Within GGA-PBEsol, the Ti₃Zn₂N(001) surface (space group P4₁32) (5.1 Å thick layer) is found to have a surface energy γ of 2.4 J m-2.